Calculated properties

| Formula | Case | Functional | Remark | Free energy of reaction (each gas at 1 bar, 25 °C) [eV] | Free energy of reaction (each gas at 1 bar, 400 °C) [eV] | Free energy of reaction (each gas at 1 bar, 900 °C) [eV] |
|---|---|---|---|---|---|---|
| borophosphosilicate glass with three B and two P to 14 Si (modelled as Si28B6P4O75) | reaction P=O + HCl → P(Cl)-OH of one molecule with one P=O bond, at one 1.45 Å bond picked as typical, with the attacked P bonded to O at 1.45, O at 1.57, O at 1.57 and O at 1.58 Å, and the double bond's O to 1 P | r²SCAN+rVV10 | this method missed its lab check on reaction energies; the glass is a bond-switching model | 1.37 | 1.95 | 2.71 |